First-principles data

Formula, Case, Functional, Remark, Isotropic ¹⁷O hyperfine coupling [MHz], Principal ¹⁷O hyperfine value (smallest in size) [MHz], Principal ¹⁷O hyperfine value (middle in size) [MHz], Principal ¹⁷O hyperfine value (largest in size) [MHz]
a-InGaZnO₄ (cooling rate 270 K/ps), "O atom (neighbours Ga at 1.87 Å (which has 4 O), Ga at 2.02 Å (5 O), In at 2.27 Å (6 O); 5.47 Å from the defect) at an O vacancy holding one H (charge 0; as H on metal; the missing O was bonded to 2 In, 1 Ga and 1 Zn; nearest metals Ga at 1.8 Å, Zn at 2.0 Å, In at 2.3 Å, In at 3.6 Å and In at 3.7 Å)", LAK on r2SCAN geometries, not checked against measurements; a learned potential made the glass; this form is never the stable one in HSE06, -83.0, -73.0, -74.0, -103